DFT results

The (11-20) surface of SrMnF6 (space group R-3m) (3.6 Å film) was studied in r2SCAN, where its E_vac − E_CBM equals 5.5 eV. The (11-20) face of LuTeH (space group P-6m2) (film thickness 3.9 Å) was studied in HISS, where its E_vac − E_CBM equals 4.6 eV. The (010) face of SnZrS₃ (space group Pnma) (film thickness 5.5 Å) was studied in LDA, where its E_vac − E_CBM equals 4.4 eV. Within r2SCAN, a sheet of Zr3S2Se4 is found to have an E_vac − E_CBM of 5.1 eV. The (100) face of LiBaBi (space group P4/nmm) (film thickness 10.0 Å) was studied in r2SCAN, where its E_vac − E_CBM equals 2.3 eV. The (11-20) face of PdZnF₆ (space group R-3) (film thickness 5.0 Å) was studied in WC, where its E_vac − E_CBM equals 7.1 eV. Within N12-SX, the (110) face of RbLiO (space group Pnma) (film thickness 9.2 Å) is found to have an E_vac − E_CBM of 1.0 eV. The (110) surface of Cs2AgRhF6 (space group Fm-3m) (9.3 Å film) was studied in HSE06, where its E_vac − E_CBM equals 3.6 eV. The (010) face of ordered Sn₀.₄Ge₀.₆S₀.₄Se₀.₆ (space group Cm) (film thickness 4.0 Å) was studied in WC, where its E_vac − E_CBM equals 3.7 eV. Within LDA, the (010) face of YHOSe (space group P2₁/m) (film thickness 17.8 Å) is found to have an E_vac − E_CBM of 2.8 eV. The (11-20) face of ordered In₀.₇₅Al₀.₂₅As₀.₅Sb₀.₅ (space group P3m1) (film thickness 4.4 Å) was studied in r2SCAN, where its E_vac − E_CBM equals 3.6 eV. Within HSE06, the (11-20) face of BeZn₄S₃Te₂ (space group R3m) (film thickness 7.9 Å) is found to have an E_vac − E_CBM of 3.0 eV. A two-dimensional structure of RhPCl₂ (space group P3m1) (2 monolayers) was studied in optB86b-vdW (remark: doubtful), where its E_vac − E_CBM equals 5.8 eV. The (001) face of BaH₄O₂Br₂ (space group C2/c) (film thickness 3.8 Å) was studied in r²SCAN+D3(BJ)-ATM, where its E_vac − E_CBM equals 1.6 eV. The (010) face of Al₃B₂P₄As (space group Cm) (film thickness 3.6 Å) was studied in LDA, where its E_vac − E_CBM equals 4.1 eV. The (11-20) face of ordered Ga₀.₇₅Al₀.₂₅P₀.₇₅Sb₀.₂₅ (space group R3m) (film thickness 9.9 Å) was studied in PBEsol+D3(BJ), where its E_vac − E_CBM equals 4.3 eV.